{"formula": "Al2GeO5", "sg": "Cmcm, #63", "xc": "HSE06", "mean atomic volume [A^3/atom]": 9.8}